We ran r²SCAN on the 16 O atoms (those within 4 Å of the defect) at an O vacancy holding one H (charge -1; as H on metal; the missing O was bonded to 1 In and 3 Zn; nearest metals Zn at 1.9 Å, Zn at 2.1 Å, Zn at 2.1 Å, In at 2.2 Å and Zn at 3.1 Å) in amorphous In-Zn oxide (In:Zn = 1:3) (remark: not checked against measurements; a learned potential made the glass; it may ionize in a larger cell; metals trap two of the electrons, and in HSE06 such forms are almost never as stable as charge +1; without the cell's charged background, about 0.2 eV higher per unit of positive charge) and found that its mean initial-state O 1s binding-energy shift (relative to the same atoms without the defect) is -0.02 eV.